First-principles data

Formula & Space group & System & Method & Result \\
\hline
RbVO3 & Pbcm & - & PBE+U & E_form -2.42 eV/atom \\
CaZn₂ & P6/mmm & -1% isotropic strain within the (0001) plane & MACE-MPA-0 (machine-learned potential) & volume 21.9 A^3/atom \\
SrSc₂ZrO₆ & R32 & - & MACE-MPA-0 (machine-learned potential) & volume 13.0 A^3/atom \\
Sc₄Al₃N₇ & R3̄m & -3% isotropic strain within the (0001) plane & r²SCAN & hole effective mass m_h* harmonically averaged over directions 0.503 m0; E_strain 35.16 meV/atom; mean biaxial stress (tension positive) -19.26 GPa \\